Calculated properties

formula  symmetry  case  functional  remark  result
amorphous In-Zn mixed oxide with a molar In-to-Zn ratio of 2:1  -  In atom (bonded to 6 O at 2.11 to 2.32 Å), quenched sample no. 4, free of defects  LAK on r2SCAN geometries  such values missed their lab check, which had only other elements; a learned potential made the glass  ¹¹⁵In quadrupolar coupling constant C_Q -186 MHz
zinc-blende gallium(III) phosphide  F-43m  Zn–vacancy defect pair (Zn_Ga–V_P), most favourable atomic arrangement for each defect charge  DFT-HSE06  not checked against measurements  CTL (+2/0) referenced to the valence band edge, cell volume changed hydrostatically by -1.5% 0.392 eV; CTL (+2/0) referenced to the valence band edge, cell volume changed hydrostatically by +1.5% 0.607 eV; thermodynamic transition level +2/0 above the valence band edge for -2% biaxial strain on (001), in the most stable defect orientation 0.208 eV; thermodynamic transition level +2/0 above the valence band edge for +2% biaxial strain on (001), in the most stable defect orientation 0.504 eV; CTL (+2/0) from the valence band edge at -1% strain, [110] uniaxial loading, most favourable orientation 0.374 eV; CTL (+2/0) from the valence band edge at +1% strain, [110] uniaxial loading, most favourable orientation 0.503 eV
amorphous Ga-Zn mixed oxide with a molar Ga-to-Zn ratio of 2:1  -  O atom (bonded to 2 Ga and 2 Zn at 1.88 to 2.37 Å), quenched sample no. 5, free of defects  r2SCAN with semicore states  such values missed their lab check; a learned potential made the glass  C_Q(¹⁷O) 5.92 MHz
a single Mo adatom on Cu(111) with Mo in a quarter of its top layer  -  -  RPBE  the same calculation in r2SCAN+rVV10 missed its lab check on metal adatoms; functionals disagree on its spin; the added element's arrangement is assumed  adsorption energy referenced to the isolated gas-phase atom (negative if bound) -3.854 eV
Zr(CH3)I3 adsorbate on D0₂₃-type ZrAl3(110), Al termination  -  -  optB88-vdW//rev-vdW-DF2  the same calculation in rev-vdW-DF2 missed its lab check  formation energy relative to Zr(s), CH4(g), HI(g) and H2(g) -6.01 eV
CH3C(CH2)NH2 adsorbed on the Co/Si-terminated CoSi2(110) surface  -  -  RPBE//rev-vdW-DF2  the same calculation in rev-vdW-DF2 missed its lab check  adsorption energy (negative values indicate binding) -0.66 eV; ΔE_form with CH4, NH3 and H2 gases as the energy reference 2.99 eV
rhombohedral bismuth(III) telluride  R-3m  Ge at the Te position (Ge_Te), Wyckoff 6c, local environment 3 × Bi and 2 × Te, avg. neighbor distance 3.36 Å  DD-RSH-CAM  a further charge may be stable; this method missed its lab check  lowest stable charge state -2 e
zinc-blende indium(III) phosphide  F-43m  P–Se defect pair (P_In–Se_P), most favourable atomic arrangement for each defect charge  DFT-HSE06  -  lowest of the three principal elastic dipole components, charge +1, Fermi level pinned to the VBM (positive = lattice dilation) -5.9 eV; P2 (principal elastic dipole components ordered P1 ≤ P2 ≤ P3, positive = expansive), q = +1, EF = E_VBM -5.9 eV; largest eigenvalue of the defect force-dipole tensor at charge +1, with the Fermi level at the valence band edge (positive when the defect expands the lattice) 11.2 eV
aqueous-phase HCl attack that cleaves the Ti–O bond of the Ti-silicate model cluster Ti(OH)3-OSi(OH)3  -  route starting with metal binding of the new group, in 1 M pre-associated etchant with 3 extra explicit solvent waters  LC-ωPBE-D3(BJ)/SMD//B3LYP-D4  this method missed its lab check; the vibrations don't confirm a saddle; includes the metal's uptake of water; the metal may hold too few waters; forms with a further bridge, which can be much lower, were left out  TS3 free energy vs. free reactants (Ti-O bond rupture, 25 °C) -1.1 kJ/mol
B diffusion along the Σ3 (112)[1-10] symmetric tilt grain boundary in bcc W  -  -  DFT-r2SCAN  this method missed its lab check  interstitial B migration energy along [1-10] 2.52 eV; interstitial B migration energy along [11-1] 2.85 eV
outward F diffusion at the Si-terminated (112) surface of tetragonal MoSi2  -  1.2 F/nm², most stable site at 2.15–4.3 Å depth → most stable site at depth ≤ 2.15 Å  rev-vdW-DF2  not checked against measurements; not the effective barrier, as the route passes a lower minimum that would trap the atom  transition-state energy relative to the initial state, excluding zero-point energy 0.82 eV
transfer of one hydrogen atom from SiH2I2* to the surface, leaving SiHI2*, on I-modified NiSi(111) (Ni/Si-terminated, 5.2 preadsorbed I/nm²)  -  supercell area of 1.16 nm²  RPBE//rev-vdW-DF2  the layer rearranges into a higher form than its reference, and a lower one may exist; an adsorbed state may be short-lived  activation energy of the reverse reaction from the separately adsorbed products 0.54 eV
H-terminated Si0.5Ge0.5(100)-(2×1) with one H per dimer atom  -  etch step (*Ge)(*Si)GeF2 + HF(g) → (*Si)GeF3 + *GeH (HF breaking the Ge-Ge back bond; once the site has reacted with 1 HF), reacting Ge with initial Ge–F 1.75, 1.77 Å, Ge–Si 2.39 Å and Ge–Ge 2.43 Å, 2.43 Å bond cleaved, 1.22 nm² supercell  RPBE//r2SCAN+rVV10  r2SCAN+rVV10 missed its lab check on barriers; one random arrangement of the alloy  activation barrier relative to the adsorbed reactants 1.92 eV; transition-state energy minus the sum of the isolated reactant energies 1.78 eV; reverse barrier 1.38 eV
HF-assisted oxidation of Si(OSiH3)2(SiH3)-H at its Si-H bond by H2O2 in aqueous solution (Si native oxide cluster model)  -  3 further explicit H2O molecules, [etchant] 1 M, preassociated, alternative path, one-step oxidation pathway  LC-ωPBE-D3(BJ)/SMD//B3LYP-D4  this method missed its lab check  Gibbs free energy barrier at 25 °C (largest rise from the reactants or any preceding minimum) 172.1 kJ/mol
CH3C(C)NH2* → CH3C(C)NH* + H* on Pt(111)  -  -  r2SCAN+rVV10//rev-vdW-DF2  the same calculation in rev-vdW-DF2 missed its lab check  energy barrier for the surface reaction from the adsorbed initial state 1.08 eV
pristine Ge(100) in the p(2×2) buckled-dimer reconstruction after an uptake of 4.7 HBr nm⁻²  -  recoil ejection of Br from the surface, outward normal impulse on an outermost bromine atom bound to 1 surface germanium atom, recoil energy 3.991 eV, one trajectory in a 1.28 nm² simulation cell at 0 K  r2SCAN molecular dynamics  -  m(Br) within the atomic spheres at t = 18.39 fs 0.00 Bohr magnetons; m(Br) within the atomic spheres at t = 38.19 fs 0.00 Bohr magnetons; m(Br) within the atomic spheres at t = 60.19 fs 0.00 Bohr magnetons; m(Br) within the atomic spheres at t = 90.99 fs 0.33 Bohr magnetons; m(Br) within the atomic spheres at t = 132.79 fs 0.43 Bohr magnetons
Al diffusion along the coincidence interface of Ir(111) with Ti-terminated TiN(111)  -  matched at 16:13 surface cells, rotated by 13.9°, TiN strained by 0.8% and 0.8%  DFT-PBEsol  the same calculation in r2SCAN missed its lab check; an idealized interface; metastable, as the host can rebuild around the defect  energy of the Al_Ir–V_Ir pair relative to the most stable Al state there 1.45 eV
gaseous LaCl3(AsH3)  -  name: (arsine)trichlorolanthanum  G0W0@ωB97X-D3(BJ)//ωB97X-D3(BJ)  not checked against measurements  IE of occupied level 1, numbered from the top with degenerate levels merged 11.0 eV; IE of occupied level 2, numbered from the top with degenerate levels merged 11.0 eV; IE of occupied level 3, numbered from the top with degenerate levels merged 11.4 eV; IE of occupied level 4, numbered from the top with degenerate levels merged 11.8 eV; IE of occupied level 5, numbered from the top with degenerate levels merged 12.0 eV; IE of occupied level 6, numbered from the top with degenerate levels merged 14.5 eV
Zn4SeS3  P-43m  interstitial Ti, an ordered alloy  DD-RSH-CAM  a lower state may be missing; less sure for a partly filled d or f shell; this method missed its lab check  trap level Et − Ev (2+/3+) 0.56 eV; trap depth Ec − Et (2+/3+) 3.14 eV; trap level Et − Ev (+/2+) 2.50 eV; trap depth Ec − Et (+/2+) 1.21 eV
amorphous 4:1:1 indium-gallium-zinc oxide  -  In atom (bonded to 5 O; 2.64 Å from the defect) at an O vacancy (charge +2; the missing O was bonded to 2 In and 1 Zn; nearest metals In at 2.3 Å, Zn at 2.4 Å, In at 2.6 Å, Zn at 2.9 Å and In at 3.1 Å)  LAK on r2SCAN geometries  such values missed their lab check, which had only other elements; a learned potential made the glass  ¹¹⁵In quadrupolar coupling constant C_Q -290 MHz
the gas-phase oxidative addition RhH(PF3)3 + SiH4 → RhH2(SiH3)(PF3)3  -  -  ωB97X-D3(BJ)  -  reaction entropy ΔSr (298 K, 1 bar) -154.1 J/(mol K); zero-point vibrational energy contribution to the heat of reaction 10.0 kJ/mol
B1 magnesia  -  Au at the Mg position (Au_Mg), q = +1, spin state 2S = 2  HSE06 (partly with r2SCAN force constants) + T-matrix  not checked against measurements; the defect's scattering is probably a little low; a charged defect's resonance can depend on the cell's size; leaves out scattering by the defect's spin or reorientation  lowest resonance frequency in phonon scattering from the phase shifts, including broad resonances 3.8 THz
adsorbate-free β-Mo2N(001)  -  etch step *NH2 + *NH → *N + NH3(g) (NH3 forming from NH2 and a neighbouring NH; once the site has reacted with 3 HBr), 1.44 nm² supercell  rev-vdW-DF2//r2SCAN+rVV10  not checked against measurements; its electronic state is in doubt; other bonds change too; r2SCAN+rVV10's magnetism here may be an artefact; the initial surface may have a lower form; the surface is metastable, as it has a lower form  ΔE‡ 1.76 eV; backward barrier from the adsorbed product state 1.48 eV
one F atom replacing one O atom in amorphous In-Ga-Zn oxide (In:Ga:Zn atomic ratio 2:3:1)  -  on the oxygen site formerly bound to gallium at 1.86 Å, zinc at 2.05 Å and indium at 2.10 and 2.30 Å  DD-PBE0  a learned potential made the glass; not checked against measurements; one site in one model; one of its charges may have a lower form  trap depth Ec − Et (−/+) -0.84 eV
tungsten carbide  P-6m2  unsupported (0001) film with a thickness of 0.71 nm, made, thickness 5 atomic layers, two W-terminated surfaces, plus an ordered top-side F adlayer, areal density 6.8 at./nm², T = 300 K, I ∥ [11-20]  RPBE on rescaled r2SCAN geometries  not checked against measurements  Sharvin conductance per width GSh/W at a Fermi-level offset of -0.2 eV 4.45 G₀/nm; Sharvin conductance per width GSh/W at a Fermi-level offset of -0.1 eV 4.65 G₀/nm; Sharvin conductance per width GSh/W at a Fermi-level offset of +0.1 eV 4.91 G₀/nm; Sharvin conductance per width GSh/W at a Fermi-level offset of +0.2 eV 4.10 G₀/nm
the gas-phase insertion RuCl2(CO)3 + SiCl2 → Ru(SiCl3)Cl(CO)3  -  -  ωB97X-D3(BJ)  -  reaction entropy ΔSr (298 K, 1 bar) -184.9 J/(mol K); zero-point vibrational energy contribution to the heat of reaction 6.3 kJ/mol
amorphous Al2O3 layer on beta-Ga2O3(-201)  -  Ga atom (bonded to 5 O at 1.90 to 2.08 Å; 2.1 Å from the defect's centre; 7.0 Å into the β-Ga2O3 from the other interface) at an O vacancy (charge 0; 6.0 Å into the β-Ga2O3 from the interface) in a stack  r2SCAN ΔSCF on HSE06 geometries  atoms' shifts narrowly missed their lab check; one small model of the interface; the glass has partly ordered  XPS binding-energy shift of Ga 2p from the same atom's defect-free value 0.04 eV
tetragonal germanium oxide  -  vacancy on the Ge sublattice (V_Ge), net magnetization 2 μB (q = -2), 1 μB (q = -3)  DFT-r2SCAN  such values missed their lab check  Franck–Condon energy EFC in final charge state -2, from the ground-state geometry of initial charge state -3 0.55 eV; Huang–Rhys factor in charge state -2, starting from the geometry of charge state -3 10; effective phonon energy ħΩ in charge state -2, along the -2/-3 configuration coordinate 32 meV; Franck–Condon energy EFC in final charge state -3, from the ground-state geometry of initial charge state -2 0.69 eV; Huang–Rhys factor in charge state -3, starting from the geometry of charge state -2 14; effective phonon energy ħΩ in charge state -3, along the -2/-3 configuration coordinate 34 meV
antiparallel two-layer stack whose upper MgCl2 layer glides over the lower SnS2 layer from AbC AcB to AbC BaC stacking order  -  stacking listed bottom to top, anions in uppercase, layers strained to a common in-plane lattice constant  r2SCAN+rVV10  not checked against measurements  sliding barrier out of AbC AcB stacking 11.30 meV per unit cell; sliding barrier per unit area out of AbC AcB stacking 0.985 meV/Å^2; sliding barrier out of AbC BaC stacking 11.10 meV per unit cell; τ_max for interlayer sliding out of AbC AcB stacking 235 MPa
H diffusion along the coincidence interface of Mo(110) with N-terminated TiN(111)  -  14:13 surface unit cells, twist angle 0.8°, in-plane strain in TiN of 0.2% and -2.7%  DFT-PBEsol  the same calculation in r2SCAN missed its lab check; an idealized interface  interstitial H migration energy along [-111] 0.76 eV; interstitial H migration energy along [1-12] 0.76 eV
the transition state of the gas-phase addition CrO2Cl2 + NH3 → Cr(NH2O)(OH)Cl2  -  triplet path, step 2 of 2  ωB97X-D3(BJ)  -  r(H–N) of the scissile bond 1.24 angstrom; Mayer bond order (MBO) of the H–N bond cleaved during the reaction 0.56; H–O distance (bond formed in the reaction) 1.27 angstrom; Mayer bond index of the H-O bond that the reaction creates 0.42; N–O distance (bond formed in the reaction) 1.40 angstrom; Mayer bond index of the N-O bond that the reaction creates 0.99
alpha-cristobalite SiO2 (101) surface carrying 4.9 × 10¹⁴ single silanols/cm²  -  band of the Si-O stretch of OH bonded to Si (one mode per cell) at the reacting site after the step Hf-O-H* + Ti(OMe)4 → Hf-O-Ti(OMe)3* + MeOH (earlier: HfCl4 binds at O-H and loses Cl as HCl, then H2O replaces the grafted group's Cl with OH, releasing HCl (three times)), 1.6 nm² surface cell  DFT-PBEsol  not checked against measurements; the product may have lower forms; rough, from few k-points  in-plane IR intensity per cell (x + y) 84 km/mol